DFT results

r2SCAN gives Cu (space group Fm-3m) (+3% uniaxial strain along [001], other dimensions held) a DOS near E_F (about ±0.2 eV) of 0.288 states/eV per atom, a ⟨v_F⟩ of 11.42 10⁵ m/s, an elastic strain energy of 5.774 meV atom⁻¹ and a uniaxial stress σ (positive in tension) of 5.630 GPa. LDA predicts that cubic Ti3GaC (space group Pm-3m) (+3% biaxial strain in (001), no Poisson relaxation) has a DOS near E_F (about ±0.2 eV) of 0.720 states/eV per atom. r2SCAN gives hexagonal TiMoInC (space group P6_3mc) a DOS near E_F (about ±0.2 eV) of 0.395 states/eV per atom, a G_H of 106.4 GPa, a Hill-averaged Young's modulus of 261.9 GPa, a stiffness matrix element C11 of 306.4 GPa, a stiffness matrix element C12 of 81.62 GPa and a stiffness matrix element C13 of 99.97 GPa. optB88-vdW gives tetragonal TiNi4Al5 (space group P4/mmm) (biaxial ε_∥ = +1%, (001) plane) a DOS near E_F (about ±0.2 eV) of 0.490 states/eV per atom. HSEsol gives trigonal Sn2ZrS4Te2 (space group P-3m1) (6 GPa) a DOS near E_F (about ±0.2 eV) of 0.201 states/eV per atom. LDA gives BaHgSi (space group P63/mmc) a DOS near E_F (about ±0.2 eV) of 0.320 states/eV per atom, a G_H of 36.60 GPa, a Hill-averaged Young's modulus of 91.41 GPa, a stiffness matrix element C11 of 126.4 GPa, a stiffness matrix element C12 of 37.17 GPa and a stiffness matrix element C13 of 39.21 GPa. r2SCAN predicts that tetragonal CsSn4Bi3 (space group P4/mmm) (remark: doubtful) has a DOS near E_F (about ±0.2 eV) of 0.449 states/eV per atom. LDA gives tetragonal Hf5MoCo4 (space group P4/mmm) ([100]–[001] shear strain: +4.5%) a DOS near E_F (about ±0.2 eV) of 1.016 states/eV per atom, a near-E_F spin polarization of -0.99 % and a largest atomic spin magnetic moment of 0.431 μ_B.